CdZnGe<sub>2</sub>As<sub>4</sub> in I-4, no. 82, Ga at the Ge position (Ga<sub>Ge</sub>) (site 2 of 2), 1 out of 8 by DFT-LDA (remark: doubtful: it includes the strain energy of another functional's geometry) => substitution energy E<sub>sub</sub> -0.19 eV
L12 Pt3Ag in Pm-3m, Ta substituting for Pt, 1 in 24 by r²SCAN+SOC => substitution energy E<sub>sub</sub> -2.27 eV
Au<sub>5</sub>Sn in R32, no. 155, Ca at the Au position (Ca<sub>Au</sub>) (next to 10 Au and 2 Sn), 1 out of 20 by GGA-PBEsol => substitution energy E<sub>sub</sub> -1.73 eV
stibioclaudetite (SbAsO<sub>3</sub>), Zn at the Sb position (Zn<sub>Sb</sub>), 1 out of 8 by HSE06+D3(BJ) => substitution energy E<sub>sub</sub> 1.99 eV
AuCu<sub>3</sub>Zn<sub>4</sub> in P4/mmm, no. 123, Sn at the Zn position (Sn<sub>Zn</sub>), 1 out of 16 by r²SCAN => substitution energy E<sub>sub</sub> 0.96 eV
NbRhCu4 in F-43m, Hf substituting for Nb, 1 in 4 by MACE-MPA-0 (machine-learned potential) => substitution energy E<sub>sub</sub> -1.21 eV
rhombohedral BaBiO<sub>3</sub>, Ga at the Bi position (Ga<sub>Bi</sub>) (site 1 of 2), 1 out of 6 by HSE => substitution energy E<sub>sub</sub> -1.30 eV
La2Pt2In in P4/mbm, Pb substituting for In, 1 in 6 by GGA-PBEsol => substitution energy E<sub>sub</sub> 0.03 eV
TaSe2 in P-6m2, Sb substituting for Ta (site 1 of 3), 1 in 12 by HSE06+D3(BJ) (remark: doubtful: it includes the strain energy of another functional's geometry) => substitution energy E<sub>sub</sub> 4.00 eV
AuCu in P-3m1, no. 164, Co at the Cu position (Co<sub>Cu</sub>), 1 out of 18 by r²SCAN => substitution energy E<sub>sub</sub> 0.52 eV
La<sub>4</sub>Pt<sub>3</sub>Ag in Pmm2, no. 25, Au at the Ag position (Au<sub>Ag</sub>), 1 out of 4 by r²SCAN => substitution energy E<sub>sub</sub> -1.29 eV
stannite Cu<sub>2</sub>ZnSnSe<sub>4</sub>, As at the Cu position (As<sub>Cu</sub>), 1 out of 10 by r²SCAN (remark: doubtful) => substitution energy E<sub>sub</sub> 2.88 eV
CdGa<sub>5</sub>Al<sub>5</sub>O<sub>16</sub> in Cm, no. 8, Sn at the Ga position (Sn<sub>Ga</sub>) (site 3 of 4), 1 out of 5 by MACE-MPA-0 (machine-learned potential) => substitution energy E<sub>sub</sub> 1.87 eV
WMoPt2 in Pm, Ta substituting for Mo (next to 2 Mo, 8 Pt and 2 W), 1 in 8 by HSE => substitution energy E<sub>sub</sub> -0.80 eV
Ba<sub>2</sub>Pd<sub>4</sub>SnSb<sub>3</sub> in C222, no. 21, Pt at the Pd position (Pt<sub>Pd</sub>) (site 2 of 3), 1 out of 12 by r²SCAN => substitution energy E<sub>sub</sub> 0.01 eV
La3Cu in Pnma, K substituting for La (15-fold site), 1 in 24 by GGA-PBEsol => substitution energy E<sub>sub</sub> 1.48 eV